At the DD-r2SCAN level, a nitrogen-for-oxygen substitution paired with a fluorine-for-oxygen substitution in InGaZnO$_{4}$ (space group P2/m) (cations ordered, energetically most favourable configuration at each charge) (remark: the pair may not be bound; its two charges lie on unlike sites or axes; not checked against measurements) shows a transition level (+3/+1) above E$_{v}$ of 0.85 eV, a pressure dependence of the (+3/+1) level above E$_{V}$, d(E$_{T}$ − E$_{V}$)/dP of -37 meV/GPa and a d[E$_{C}$ − ε(+3/+1)]/dP of 60 meV/GPa.

At the HISS level, an iron-for-silicon substitution in alpha-quartz SiO$_{2}$ (space group P3$_{2}$21) (net spin moment: 3 μB for charge +1, 4 μB for charge 0) shows a mass-weighted displacement ΔQ between charge states +1 and 0 of 2.44 amu^½ Å and a largest atomic displacement between the +1 and 0 charge states of 0.23 Å.